1. one Nb atom on a free-standing trigonal-prismatic (1H) WSe2 monolayer missing two adjacent Se atoms from its upper face: rev-vdW-DF2 on r2SCAN+rVV10 geometries (remark: not checked against measurements; the top is a crossing of two electronic states; from below, a trap on the path costs more to leave; leaving the opening costs more) permeation barrier through the sheet from the upper side, relative to the adsorption site where the atom lands 3.77 eV